DFT results

Crystal, Symmetry, Theory, Remark, Energy of formation [eV/atom]
yttrium lead zirconium oxide Y2PbZrO6, No. 155, GGA-PBEsol, -, -2.84
La-Co-Ga compound LaCo2Ga, No. 62, GGA-PBE, -, -0.21
BiSbSe3, No. 8, r2SCAN+rVV10, doubtful: it includes the strain energy of another functional's geometry, -0.36
magnesium lead zinc telluride MgPb3ZnTe5, No. 8, GGA-PBEsol, -, -0.39
HfNiGe2Si2, F222, GGA-PBEsol, doubtful: it includes the strain energy of another functional's geometry, -0.15
ReSTe, No. 187, vdW-DF-C09, doubtful: it includes the strain energy of another functional's geometry, -0.11
lanthanum lutetium fluoride LaLuF6, No. 10, GGA-PBEsol, -, -4.00
SnGeO2, Cmc21, rev-vdW-DF2, -, -1.26
Fe-Co-Mn compound Fe2CoMn, No. 166, PET-OMat-S (machine-learned potential), -, 0.07
Sn2GeSi, No. 6, WC, -, 0.10
Au-Pd-In compound Au2PdIn, No. 47, GGA-PBEsol, -, -0.30
gadolinium platinum phosphide GdPt4P6, No. 15, PBE+U, -, -0.83
NbSi4C5, No. 160, GGA-PBEsol, -, -0.09
tantalum niobium carbide TaNbC2, No. 123, PW91, -, -0.66
YLuTaNbO8, No. 3, MACE-MPA-0 (machine-learned potential), -, -3.36
PdNiTe2Se2, No. 10, r²SCAN, doubtful: it includes the strain energy of another functional's geometry, -0.27
copper gallium oxide CuGaO2, No. 99, MACE-MPA-0 (machine-learned potential), doubtful: it includes the strain energy of another functional's geometry, -0.92
InGa7P5As3, No. 8, PET-OMAD-S (machine-learned potential), -, -0.34
TiNbCN, R3m, MACE-MPA-0 (machine-learned potential), -, -1.08
Ru2Pt2GeSi3, No. 6, GGA-PBEsol, doubtful: it includes the strain energy of another functional's geometry, -0.65
barium strontium titanium oxide BaSrTi2O6, No. 6, AM05, doubtful: it includes the strain energy of another functional's geometry, -3.13
scandium tantalum oxide Sc3TaO7, No. 20, GGA-PBEsol, -, -3.37
Ge2Sc2Te5, No. 164, MACE-MPA-0 (machine-learned potential), doubtful: it includes the strain energy of another functional's geometry, -0.68
tantalum niobium phosphide TaNbP2, No. 187, r2SCAN+rVV10, -, -1.08
zirconium titanium oxide ZrTi3O8, No. 10, GGA-PBE, doubtful: it includes the strain energy of another functional's geometry, -3.07
NbPtSe2Te2, No. 10, PBE+D3(BJ), -, -0.33
magnesium cadmium tin oxide MgCdSn2O6, No. 146, r²SCAN, doubtful: it includes the strain energy of another functional's geometry, -1.99
PbCdSSe, Amm2, LDA, -, -0.36
magnesium cadmium mercury sulfide Mg2Cd2HgS5, No. 156, PET-OMat-S (machine-learned potential), -, -0.85
MoSi3C4, No. 156, LDA, doubtful: it includes the strain energy of another functional's geometry, 0.03
B2Al5P2As5, R3m, PET-MAD-S 1.6 (machine-learned potential), -, -0.34
WMn2Sn, Fm-3m, LDA, -, 0.14